Calculated properties

HSEsol gives a (100) film of Li2VO2F (about 9 Å thick (on the ordered crystal's own axes), with Ni for the outermost V) a highest spin moment of any atom of 1.444 μ_B. SevenNet-0 (machine-learned potential) gives wurtzite magnesium telluride(10-10) [P6_3mc] (7.9 Å thick film) a specific surface energy of 0.27 J/m². optB88-vdW predicts that GaAl4As4Sb(11-20) [R3m] (4.1 Å thick film) has an electron affinity (EA) of 3.65 eV. DFT (PBE) gives a neutral Li-on-Si antisite in LiSiNO [Pca21] (32-atom cell) a total spin moment per cell of 3 μ_B and a highest spin moment of any atom of 0.515 μ_B.